Calculated properties

[HSE06 on r2SCAN geometries] amorphous oxide of Ga and Zn in the atomic ratio 2:1, Ga atom (bonded to 5 O; to 4 O without the defect; 3.81 Å from the defect) at an O vacancy (charge 0; the missing O was bonded to 3 Ga; nearest metals Ga at 1.4 Å, Ga at 1.9 Å, Ga at 2.7 Å, Zn at 3.2 Å and Ga at 3.5 Å) (remark: such values missed their lab check; a learned potential made the glass): quadrupole coupling C_Q of ⁷¹Ga = 8.7 MHz
[r2SCAN on HSE06 geometries] diamond cubic Si in Fd-3m, Te on Si's site next to interstitial O, charge +1, spin 1/2, about Cs symmetry, nucleus: Si with 3 Si at 2.33 to 2.34 Å and 1 Te at 2.58 Å, 4.44 Å from the atom with the most spin (remark: probably depends on the cell's size): net spin on the atom (in its Voronoi cell) = 0.068 electrons
[r2SCAN molecular dynamics] H-terminated Si0.5Ge0.5(100)-(2×1), one H per dimer atom, with added O at 1.6 nm⁻², recoil ejection of SiO2 from the surface, kick along the outward normal to the group SiO2 as a whole with ligands that it shared with its neighbours, which has 1 Si-Si, 1 Si-Ge and 2 O-Si bonds to the surface and whose Si lies 2.70 Å below the highest atom, 1.22 nm² cell at 0 K, one trajectory after a recoil of 13.35 eV, the departing fragment being the kicked atoms with any ligands that hung on them, less any that have broken away: magnetic moment within the departing fragment's atomic spheres (at 102.41 fs) = 0.00 μB, magnetic moment within the departing fragment's atomic spheres (at 127.91 fs) = 0.00 μB, magnetic moment within the departing fragment's atomic spheres (at 160.91 fs) = 0.17 μB, magnetic moment within the departing fragment's atomic spheres (at 220.91 fs) = 0.00 μB, magnetic moment within the departing fragment's atomic spheres (at 222.41 fs) = 0.00 μB, magnetic moment within the departing fragment's atomic spheres (at 223.91 fs) = 0.00 μB
[r2SCAN+rVV10] densified amorphous SiO2, reaction Si-O + H2 → Si-H + H-O of one molecule with one Si-O bond, at one 1.65 Å bond picked for a low transition state, with the attacked Si bonded to 4 O, and the leaving O to 2 Si at an angle of 123° to the bond, in the product (remark: the glass is a bond-switching model): Bader charge of the attacked Si = 3.13 e, Bader charge of the leaving O = -1.46 e, Bader charge of the molecule's attacking H = -0.66 e, Bader charge of the transferred H = 0.66 e
[r²SCAN] TiAl (titanium aluminide) in #123, free-standing (111) nanofilm (thickness 1.85 nm), 8 atomic monolayers, 4-atom cell indexing (remark: this method missed its lab check on elements' work functions; magnetic here, unlike the bulk, perhaps spuriously): work function = 4.36 eV
[HSE06 on r2SCAN geometries] amorphous oxide of In and Ga in the atomic ratio 2:1, In atom (bonded to 6 O; 2.96 Å from the defect) at interstitial H (charge +1; as a hydroxyl; nearest metals In at 2.5 Å, In at 2.5 Å, In at 2.8 Å, In at 3.0 Å and In at 3.1 Å) (remark: such values missed their lab check, which had only other elements; a learned potential made the glass): quadrupole coupling C_Q of ¹¹⁵In = -94 MHz
[r²SCAN] amorphous oxide of Ga and Zn in the atomic ratio 1:2, O atom (bonded to 1 Ga and 3 Zn at 1.87 to 2.12 Å), melt-quench model no. 4, without defects (remark: such values missed their lab check; a learned potential made the glass; the sign means little, as η is near 1): quadrupole coupling C_Q of ¹⁷O = 5.29 MHz, field-gradient asymmetry η = 0.90
[r2SCAN with a full core hole] amorphous In-Ga-Zn-O (In:Ga:Zn = 3:1:1), O atom (neighbours Ga at 1.87 Å (which has 4 O), In at 2.18 Å (5 O), In at 2.26 Å (3 O), In at 2.34 Å (6 O); 2.45 Å from the defect) at an O vacancy (charge 0; the missing O was bonded to 2 In and 1 Ga; nearest metals In at 1.4 Å, Ga at 1.8 Å, In at 2.9 Å, In at 3.3 Å and Zn at 3.5 Å) (remark: such values missed their lab check; a learned potential made the glass; includes a lasting rearrangement of the glass): shift of the onset of the O K-edge absorption (relative to the same atom without the defect) = 0.22 eV, shift of the centroid of the O K-edge absorption (relative to the same atom without the defect) = -0.03 eV